Calculated properties

HSE12s predicts that SbSc$_2$Te (P4/mmm) (remark: doubtful) has an electronic density of states near the Fermi level (within about 0.4 eV) of 0.381 states/eV per atom. PBEsol gives Ni substituting for Co in a sheet of AuCoF6 (1 in 4) (remark: doubtful: two programs disagree under PBEsol) a total spin magnetic moment of the cell of 13 μ_B. HSE06 gives a (11$\bar{2}$0)-oriented GaO$_3$Si surface (P$\bar{3}$1m) (thickness t = 4.7 Å) (remark: doubtful: the cells may differ in a second way, such as a distortion that only some of them made, so their differences needn't come from the stated change) a conduction band minimum below the vacuum level of 3.1 eV. PBEsol gives a (10$\bar{1}$0)-oriented FeGa$_3$Sc$_3$Sn$_2$ surface (P$\bar{6}$2m) (thickness t = 18.0 Å) a surface energy γ of 1.1 J/m². r2SCAN+rVV10 predicts that a neutral aluminum monovacancy (site 2 of 6) in Al$_3$PSb$_2$ (P3m1) (periodic cell with 36 atoms) has a calculated widest band gap in the vicinity of the Fermi level of 0.634 eV and a calculated gap between the highest occupied and lowest unoccupied levels of 0.000 eV. EAM (force field) gives MoTa$_4$W$_5$ (P4/mmm) a bulk modulus of 251 GPa. vdW-DF2 gives a neutral arsenic monovacancy in AsBeNa (P6$_3$/mmc) (periodic cell with 54 atoms) a total spin magnetic moment of the cell of 0.975 μ_B and a maximum spin magnetic moment on a single atom of 0.038 μ_B. WC gives CdHgLa$_2$Si$_2$ (C2) an electronic density of states near the Fermi level (within about 0.4 eV) of 0.608 states/eV per atom. BEEF-vdW predicts that tetragonal calcium titanate (remark: doubtful: it includes the strain energy of another functional's geometry) has a formation enthalpy of -3.2 eV/atom. When CaTiO3 (Pnma) is measured, the formation enthalpy is -3.4422 eV/atom (298 K). MACE-MPA-0 (machine-learned potential) predicts that NiCu2Al2 (Cm) has a formation enthalpy of -0.3 eV/atom. r2SCAN gives a (010)-oriented Ba$_2$O$_6$ReSr surface (C2/m) (thickness t = 11.9 Å) an avg. NN distance r$_{NN}$ of 2.113 Å, a z$_{max}$ − z$_{min}$ of the slab's atomic positions of 11.18 Å and a closest atom–atom distance of 1.793 Å. TASK predicts that phenacite-type germanium nitride has a calculated widest band gap in the vicinity of the Fermi level of 3.393 eV and a calculated gap between the highest occupied and lowest unoccupied levels of 3.393 eV. HSE06 gives V substituting for Ti (8-fold site) in Ti5Si3 (P63/mcm) (1 in 30) an electronic density of states near the Fermi level (within about 0.4 eV) of 0.405 states/eV per atom. PET-OMat-S+D3(BJ) (machine-learned potential) predicts that selenium-site iodine (site 2 of 3) in Hg$_6$SSe$_5$ (C2) (1 out of 15) has a ΔE$_{sub}$ of -0.2 eV. rMS-RPBEl gives AlCaCu$_2$S$_4$ (I$\bar{4}$2m) an electronic density of states near the Fermi level (within about 0.4 eV) of 0.362 states/eV per atom. rev-vdW-DF2 predicts that Sn substituting for Bi in CaCuBi (P4/nmm) (1 in 8) has an electronic density of states near the Fermi level (within about 0.4 eV) of 0.195 states/eV per atom. r2SCAN predicts that Na2MnSiSe4 (P-4) has a unit-cell parameter a of 6.686 Å and a unit-cell edge length c of 9.480 Å. PET-OMat-S (machine-learned potential) predicts that ZrTaCoNi3 (R3m) has a Voigt–Reuss–Hill shear modulus of 69.10 GPa, an isotropic Young's modulus in the Voigt–Reuss–Hill (VRH) scheme of 184.5 GPa, a maximum zone-centre phonon frequency ω$_{max}$ of the modelled cell of 359.6 1/cm, an E$_{mix}$ (ref. ZrTaCo$_4$ and ZrTaNi$_4$, both F$\bar{4}$3m) of -4.089 meV per atom, a polycrystalline Poisson's ratio ν (Hill average) of 0.335 and a longitudinal sound velocity v$_l$ (polycrystalline) of 5.150 km s⁻¹. PBEsol gives tetragonal yttrium disilicide an electronic density of states near the Fermi level (within about 0.2 eV) of 0.409 states/eV per atom. SevenNet-0 (machine-learned potential) gives SrAu3Sn3 (Pmmn) (remark: doubtful: it relaxed to a cell whose proportions differ from the given one's by over 8%) a bulk modulus of 56 GPa. SG4 predicts that Cl substituting for N (next to 6 Mo) in TiMoAlN (P-3m1) (1 in 8) has an electronic density of states near the Fermi level (within about 0.4 eV) of 0.531 states/eV per atom. PBEsol gives a (100) slab of MoNb$_8$V$_2$ (thickness ≈ 8 Å, indices referred to the ordered cell, Ta substituted for the outermost V) an electronic density of states near the Fermi level (within about 0.2 eV) of 1.112 states/eV per atom. r2SCAN gives a (100)-oriented Se$_6$TlU$_2$ surface (Immm) (thickness t = 3.9 Å) an E$_{vac}$ − E$_F$ of 4.6 eV. BEEF-vdW predicts that a two-dimensional structure of Mo$_2$Se$_5$TeV (Cm) (1 layer thick) (remark: doubtful) has a conduction band minimum below the vacuum level of 5.5 eV.